{"formula": "Br-terminated Si(100)-(2×1) (one Br per dimer atom)", "case": "one impact of a neutral 15 eV Ar atom, incident along the normal, aimed at a point 0.1 Å from the highest atom, which is Br, on a line that passes 0.10 Å from Br 2.1 Å above the top and 0.70 Å from Si at the top, slab at 0 K, depths below the host's highest atom, negative above it", "xc": "r²SCAN molecular dynamics", "remark": "one trajectory, not a mean", "projectile's kinetic energy 1.3 fs into the simulation [eV]": 15.01, "projectile's kinetic energy 8.9 fs into the simulation [eV]": 14.98, "projectile's kinetic energy 16.6 fs into the simulation [eV]": 14.38, "projectile's kinetic energy 24.8 fs into the simulation [eV]": 9.89, "projectile's kinetic energy 33 fs into the simulation [eV]": 0.80, "projectile's kinetic energy 48.1 fs into the simulation [eV]": 2.60}